DFT results

NbMoTe4, nanosheet
functional: DFT (PBEsol)
WF: 4.86 eV

NbMo2S3Se3, sheet
functional: DFT (PBE)
remark: doubtful
WF: 5.44 eV

WMo2ReSe8, sheet
functional: DFT (PBEsol)
WF: 4.07 eV

PbNb2S6, nanosheet
functional: DFT (PBEsol)
WF: 5.92 eV